Calculated properties

When Ta4NbN5 [#187] is calculated with r²SCAN, the formation energy is -1.33 eV atom⁻¹. When Al3BN2Sb2 [#8] is calculated with rSCAN (remark: doubtful: it includes the strain energy of another functional's geometry), the formation energy is -0.32 eV atom⁻¹. We ran HSE06 on TaSnSSe3 [#156] (remark: doubtful: it includes the strain energy of another functional's geometry) and found that its formation energy is -0.46 eV atom⁻¹. When Ga3Al2P2Sb3 [#160] is calculated with r²SCAN, the formation energy is -0.35 eV atom⁻¹. We ran optB86b-vdW on TaRhCo4 [#216] and found that its formation energy is -0.18 eV atom⁻¹. We ran PET-MAD-S 1.6 (machine-learned potential) on KSnH [P21/m] and found that its formation energy is -0.28 eV atom⁻¹. We ran LDA on YNiCu [P-6m2] and found that its formation energy is -0.31 eV atom⁻¹. We ran SevenNet-0 (machine-learned potential) on Mn3PtN [#115] (remark: doubtful) and found that its formation energy is -0.32 eV atom⁻¹. When MoRh [#166] is calculated with PET-OMAD-S (machine-learned potential), the formation energy is -0.05 eV atom⁻¹. We ran PET-MAD-S 1.6 (machine-learned potential) on HfTiRuZn [I4/mmm] and found that its formation energy is -0.46 eV atom⁻¹. We ran r²SCAN on Cs2AsNO6 [#25] and found that its formation energy is -1.23 eV atom⁻¹. When In2Al3As3Bi2 [#44] is calculated with mBEEF (remark: doubtful: it includes the strain energy of another functional's geometry), the formation energy is -0.27 eV atom⁻¹. When BaTiTa2O8 [#164] is calculated with PBEsol, the formation energy is -2.92 eV atom⁻¹. We ran LDA on Ti2WAl3 [#164] and found that its formation energy is -0.25 eV atom⁻¹. We ran AM05+SOC on Mg2ScCu [#216] and found that its formation energy is -0.05 eV atom⁻¹. We ran HSE06 on Ga6As5Sb [#115] (remark: doubtful: it includes the strain energy of another functional's geometry) and found that its formation energy is -0.41 eV atom⁻¹.